Computed values

interstitial Zn near the interface of amorphous Al2O3 on amorphous InGa3Zn2O8, 0.7 Å into the amorphous InGa3Zn2O8 from interface 2, bonded to 4 O at charge +2 by TASK (remark: one site in one model; shallow levels aren't counted; includes a wider rearrangement of the stack) => q for E_VBM ≤ E_F ≤ E_CBM in a-InGa3Zn2O8 2 e
defective BaTiO3 in the perovskite structure with 1 O vacancy and 1 Ti-site Ca per 8 f.u., lowest arrangement found, stress-free, space group P1 by r2SCAN+rVV10 (remark: not checked against measurements; functionals give different space groups) => maximum displacement of barium atoms from their ideal sites 0.22 Å
CoFe in Pm-3m, in tension along [111], other stresses relaxed by GGA-PBEsol (remark: not checked against measurements; in PBEsol an instability sets in before the peak) => engineering tensile strain at peak stress 27.5 %
OH-terminated amorphous InGaZnO4 (6.9 OH nm⁻²), band of the rock of CH2 bonded to C and N (mixed with the rock of CH3 bonded to C; the higher in wavenumber of 2 such; one mode per cell) at the reacting site before the step O-H* + O-SiH2(NEt2)* → (O)2SiH2* + HNEt2 (earlier: SiH2(NEt2)2 binds at O-H and loses NEt2 as HNEt2), 1.2 nm² cell by GGA-PBEsol (remark: not checked against measurements; one small patch, and a learned potential made the glass; rough, from few k-points) => sum of the two in-plane components of the infrared intensity per cell 89 km/mol
fluorosilicate glass (SiOF) with 7% F (modelled as Si36F8O68), reaction Si-O + HBr → Si-Br + H-O of one molecule with one Si-O bond, at one 1.62 Å bond picked as typical, with the attacked Si bonded to 4 O, and the leaving O to 2 Si at an angle of 142° to the bond, at the transition state by r2SCAN+rVV10 (remark: the glass is a bond-switching model; the highest of 2 saddles) => q_Bader(attacked Si) 3.24 e, net Bader charge on the departing O -1.55 e, Bader effective charge of the Br atom originating from the molecule -0.57 e, net Bader charge on the transferring H 0.56 e
4H-SiC in P63mc, Al on Si's site, 4H polytype, charge 0, spin 1/2, on the hexagonal site of Si, about C1 symmetry, nucleus: C with 4 Si at 1.89 to 1.90 Å, 6.25 Å from the atom with the most spin by DD-PBE0 on HSE06 geometries (remark: the cell is far too small for this state; sensitive to the k-mesh) => net spin within the atom's Voronoi cell 0.043 electrons
Hf on Mo's site in a stack of monoclinic HfO2(010) between Mo(110) electrodes with 5.6 more O per nm², in the electrode's outer plane at interface 1, at a site bonded to 9 Mo + 2 O, 9.4×10¹³ per cm² by LAK (remark: one site in one model; not checked against measurements) => formation energy at the electrode's Fermi level (against hcp Hf and bcc Mo) -1.54 eV
polar orthorhombic (Pca21) HfO2 with uncompensated vacancies on 3.12% of the O sites, clamped to the polar phase's (001) plane at -2% biaxial strain, in its own lowest orientation, Hf32O62 cell by r2SCAN+rVV10 (remark: not checked against measurements) => computed E_gap (counting any defect levels) 1.58 eV
uncharged 180° DW in SnS-type SnGeS2 monolayer (top sublayer Ge/S, bottom sublayer Sn/S), started on a row with an upper metal, two walls per 6 cells by r2SCAN+rVV10 (remark: not checked against measurements; the wall may be at a saddle, and functionals differ widely) => domain-wall energy per unit length (negative when stripes are favoured) 150.20 meV/Å, polar displacement ratio u_max/u_0 (peak between walls over uniform layer) 1.09
aqueous Al-Sb scission with HBr as the etching species (AlCl2(H2O)-SbH2 cluster for AlSb), 3 further explicit waters, etchant at 1 mol/L, its parts already together, direct path with no adduct by B3LYP-D4/C-PCM (remark: this method missed its lab check; the metal has fewer neighbors than in many solids, so may react far more easily than its film; the metal may hold too few waters; ωB97M-V's barriers on metals are below measured ones) => Gibbs free energy increase at 25 °C between the two points that define the ωB97M-V barrier 51.0 kJ mol⁻¹
antiferrodistortive SrTiO3, Re replacing Ti, charge 0, spin 3/2, about C4h symmetry, nucleus: Ti with 6 O at 1.93 to 1.96 Å, 3.92 Å from the atom with the most spin, mean of 6 alike by HSE (remark: some of the distortion may be the host's own) => net spin within the atom's Voronoi cell 0.043 electrons, d contribution to the site's PAW-sphere spin magnetisation 0.043 electrons
RuTi in Pm-3m, Hf replacing Ti, rich limits set by the pure elements or spontaneous vacancies, ignoring other compounds by optB86b-vdW on r2SCAN geometries (remark: not checked against measurements) => solution energy of Hf under Ru-rich conditions, relative to bulk Hf -1.28 eV, solution energy of Hf under Ti-rich conditions, relative to bulk Hf 0.25 eV
wurtzite AlN in P63mc, Y on Al's site next to Zn on Al's site, charge +1, spin 1, about C1 symmetry, nucleus: N with 3 Al at 1.86 to 1.90 Å and 1 Zn at 1.93 Å, 2.95 Å from the atom with the most spin by PBEsol on HSE06 geometries => ¹⁴N Fermi contact hyperfine constant 2.94 MHz, nitrogen-14 anisotropic hyperfine parameter (A∥ − a)/2 4.09 MHz, e²Qq/h (¹⁴N) 1.84 MHz, net spin within the atom's Voronoi cell 0.210 electrons
amorphous In-Ga-Zn-O (In:Ga:Zn = 1:3:6), O atom (bonded to 1 Ga and 3 Zn; 2.79 Å from the defect) at interstitial H (charge -1; as H on metal; nearest metals Zn at 1.6 Å, Zn at 1.8 Å, Zn at 2.6 Å, Ga at 2.9 Å and Ga at 3.4 Å) by r²SCAN (remark: not checked against measurements; a learned potential made the glass; usually not the lowest form at this charge; includes a lasting rearrangement of the glass; without the cell's charged background, about 0.2 eV higher per unit of positive charge; with the core hole its sign may differ) => initial-state O 1s core-level shift (CLS) from the mean O binding energy in the defect-free film -0.32 eV, initial-state contribution to the O 1s binding energy shift, referenced to the same atom with no defect present -0.12 eV
bare (0001)-oriented ruthenium surface, ordered monolayer of the carboxylic acid C19H38O2 (R-COOH → RCOO* + ½ H2, R = octadecyl) by optB88-vdW on rev-vdW-DF2 geometries (remark: not checked against measurements; a small difference, which magnifies errors) => reaction energy per additional molecule as coverage goes from 3.97 to 4.54 nm⁻² (negative if favourable) -3.6 eV, reaction energy per additional molecule as coverage goes from 4.54 to 5.29 nm⁻² (negative if favourable) -2.8 eV
Zr in place of one Si atom 2.6 Å below the Si-terminated MnP-type RhSi(011) surface, axes b < a < c by RPBE on rescaled rev-vdW-DF2 geometries (remark: the same calculation in rev-vdW-DF2 missed its lab check on pure metals; reference state: a whole plane shifted sideways, so it may depend on the slab's size) => energy of the impurity at this site relative to the same kind of site 4.2 Å deep (negative means more stable here) -0.92 eV
reaction 5 MoOCl4(g) + 26 SiH2I2(g) → Mo5Si3(s) + 5 SiCl4(g) + 13 SiI4(g) + 5 SiO(g) + 26 H2(g) by r2SCAN+rVV10//rev-vdW-DF2 (remark: this method missed its lab check, putting depositions too far uphill) => ΔE_el for the reaction -7.56 eV, reaction free energy at 200 °C with each gas at 1 bar -15.85 eV, reaction free energy at 300 °C with each gas at 1 bar -17.37 eV, reaction free energy at 400 °C with each gas at 1 bar -18.93 eV
gaseous BiBr3, from the crystal with space group C2/m, 2 formula units per primitive cell by rev-vdW-DF2 => total dipole moment 3.18 D, lowest harmonic wavenumber 60 cm⁻¹
a-GaZnO (Ga:Zn = 5:1), Ga atom (bonded to 4 O; 3.26 Å from the defect) at interstitial H (charge -1; as H on metal; nearest metals Zn at 1.7 Å, Ga at 1.7 Å, Zn at 2.5 Å, Ga at 2.9 Å and Ga at 3.1 Å) by LAK on r2SCAN geometries (remark: such values missed their lab check; a learned potential made the glass; usually not the lowest form at this charge) => ⁷¹Ga quadrupole coupling constant (C_Q) 14.0 MHz
amorphous In-Ga-Zn-O (In:Ga:Zn = 2:1:3), Ga atom (with a share of the trapped electrons; neighbours O at 1.85, 1.95 and 1.98 Å; nearest metal In at 2.66 Å; 2.41 Å from the defect) at interstitial H (charge -1; as a hydroxyl; nearest metals Zn at 2.4 Å, Ga at 2.4 Å, In at 2.6 Å, In at 2.8 Å and Zn at 3.0 Å) by r²SCAN (remark: such values missed their lab check; a learned potential made the glass; metals trap two of the electrons, and in HSE06 such forms are almost never as stable as charge +1) => ⁷¹Ga quadrupole coupling constant (C_Q) 25.5 MHz, η (EFG) 0.76
alpha-Al2O3, Ag replacing Al, net spin 1 μB at charge -1 and 0 μB at charge -2 by DD-r2SCAN (remark: such values missed their lab check) => luminescence band width at 0 K for capture of an electron by the defect with charge -1 0.65 eV, photoluminescence linewidth at 0 K for recombination of a valence-band hole with the defect in charge state -2 0.60 eV
zinc-blende GaAs, Ga vacancy paired with Si replacing Ga, charge 0, spin 1, about C1 symmetry, nucleus: Ga with 4 As at 2.45 to 2.47 Å, 2.45 Å from the atom with the most spin by HSE (remark: the ground state is unsure) => net spin within the atom's Voronoi cell 0.014 electrons, PAW-sphere s spin population of the atom -0.004 electrons, p contribution to the site's PAW-sphere spin magnetisation 0.004 electrons, d contribution to the site's PAW-sphere spin magnetisation 0.009 electrons
gaseous Hf(OMe)4(PMe3), name: tetramethoxo(trimethylphosphine)hafnium by G0W0@ωB97X-D3(BJ)//ωB97X-D3(BJ) (remark: not checked against measurements) => ionization energy of occupied level 7, counted from the highest, degenerate levels grouped 13.9 eV, ionization energy of occupied level 8, counted from the highest, degenerate levels grouped 14.3 eV, ionization energy of occupied level 9, counted from the highest, degenerate levels grouped 14.3 eV, ionization energy of occupied level 10, counted from the highest, degenerate levels grouped 14.7 eV, ionization energy of occupied level 11, counted from the highest, degenerate levels grouped 14.8 eV, ionization energy of occupied level 12, counted from the highest, degenerate levels grouped 14.9 eV
amorphous indium gallium oxide (In:Ga = 1:1 in atomic ratio) with interstitial hydrogen, 180-atom sample no. 1 by r²SCAN (remark: a learned potential made the glass; the activation energy is too high, to judge by measurements) => minimax barrier for long-range diffusion starting at the lowest-energy site, charge state +1 1.24 eV